## HfGeN2 (space group C2/m)
PET-MAD-S 1.6 (machine-learned potential) results
formation energy from the elements: -0.91 eV/atom

## Dy4Ni9Ge2Si3 (space group R-3m)
DFT-PBE results
formation energy from the elements: -0.63 eV/atom